The reaction WCl4* + H2 → WHCl3* + HCl on amorphous SiO2 with 4.1 OH per nm², carrying the product of O-H* + WCl5 → O-WCl4* + HCl (1.45 nm² cell) was studied in r²SCAN+rVV10 (remark: one patch of a glass that a learned potential made; the precursor's own reaction is doubtful; the slab has a lower form), where its newly formed W-H bond length in the product equals 1.71 Å.
The reaction WF5* + H2 → WHF4* + HF on TiN(111) with 1 ML of O in the next N positions and H on 1/3 of the O, holding the O-WF5* left by O-H* + WF6 → O-WF5* + HF (0.93 nm² cell) was studied in r²SCAN+rVV10, where its newly formed W-H bond length in the product equals 1.69 Å.